{"formula": "MnNi5P", "sg": "P4/mmm", "case": "neutral P-on-Mn antisite, 28-atom cell, from the pure elements", "xc": "hybrid DFT (HSE06)", "remark": "doubtful: it includes the strain energy of another functional's geometry", "E_form [eV]": -0.05}
{"formula": "V6AlSn", "sg": "Pm-3, cubic", "case": "neutral tin monovacancy, 32-atom supercell, elemental reference states", "xc": "optB88-vdW", "remark": "doubtful: it includes the strain energy of another functional's geometry", "E_form [eV]": 3.13}
{"formula": "AlSeO4F", "sg": "P-1, triclinic", "case": "neutral interstitial fluorine, 28-atom supercell, elemental reference states", "xc": "DFT (r2SCAN)", "E_form [eV]": 1.09}
{"formula": "CaAu7", "sg": "Fm-3m, cubic", "case": "neutral gold monovacancy (next to 12 Au), gold-rich, 32 atoms/cell", "xc": "PBEsol+SOC", "remark": "doubtful: it includes the strain energy of another functional's geometry", "E_form [eV]": 1.01}
{"formula": "TaNb2MoS8", "sg": "P-6m2", "case": "neutral Nb interstitial, 48-atom cell, from the pure elements", "xc": "rev-vdW-DF2", "remark": "doubtful: it includes the strain energy of another functional's geometry", "E_form [eV]": -2.19}
{"formula": "trirutile LiNbWO6", "case": "neutral antisite niobium on the tungsten sublattice, 36-atom supercell, elemental reference states", "xc": "DFT (r2SCAN)", "remark": "doubtful: two programs disagree under PBEsol", "E_form [eV]": 0.55}
{"formula": "PtNi5GeSi5", "sg": "Pm, monoclinic", "case": "neutral nickel monovacancy (site 1 of 5), 24-atom supercell, elemental reference states", "xc": "DFT (PBEsol)", "E_form [eV]": 1.93}
{"formula": "ordered In0.125Al0.875N", "sg": "Cm, monoclinic", "case": "neutral aluminum monovacancy (site 1 of 5), 32-atom supercell, elemental reference states", "xc": "DFT (r2SCAN)", "E_form [eV]": 8.96}